At the r²SCAN+rVV10 level, MgBe2Te2Se [P3m1] shows a rigidity modulus of 29 GPa and a Young modulus of 74 GPa.